DFT results

amorphous InGaZnO4, O atom (bonded to 1 In and 3 Zn; 3.85 Å from the defect) at interstitial H (charge -1; as a hydroxyl; nearest metals Zn at 2.4 Å, Ga at 2.4 Å, Zn at 2.5 Å, In at 2.7 Å and In at 2.8 Å)
functional: r2SCAN
remark: not checked against measurements; a learned potential made the glass; metals trap two of the electrons, and in HSE06 such forms are almost never as stable as charge +1; without the cell's charged background, about 0.2 eV higher per unit of positive charge; with the core hole its sign may differ
initial-state O 1s core-level binding energy shift relative to the O average in the defect-free film: 0.09 eV
change in the atom's initial-state O 1s binding energy on introducing the defect: 0.07 eV